{"compound": "B4CaO7", "space_group": "Pmn2_1, #31", "method": "HSE06", "bulk modulus calculated with the HSE06 hybrid functional [GPa]": 140, "shear modulus (HSE06) [GPa]": 123, "HSE06 Young's modulus [GPa]": 285}
{"compound": "AlPt2SbTi2", "space_group": "P-4m2, #115", "method": "HSE06", "bulk modulus calculated with the HSE06 hybrid functional [GPa]": 159, "shear modulus (HSE06) [GPa]": 71, "HSE06 Young's modulus [GPa]": 186}
{"compound": "Al3GaOs2", "space_group": "Amm2, #38", "method": "HSE06", "bulk modulus calculated with the HSE06 hybrid functional [GPa]": 209, "shear modulus (HSE06) [GPa]": 159, "HSE06 Young's modulus [GPa]": 380}